Simulation summary

orthorhombic Al<sub>3</sub>C<sub>4</sub>Nb<sub>8</sub>Ru [Imm2], neutral native Ru interstitial (Ru<sub>i</sub>), 32-atom supercell by DFT (r2SCAN) -> D(E) averaged from about 0.4 eV below to about 0.4 eV above E<sub>F</sub> 0.449 states/eV per atom
orthorhombic Al<sub>2</sub>As<sub>3</sub>Ga [Pmn2<sub>1</sub>], (100) facet, 12.1 Å thick layer by MS2 -> valence band maximum below the vacuum level 5.46 eV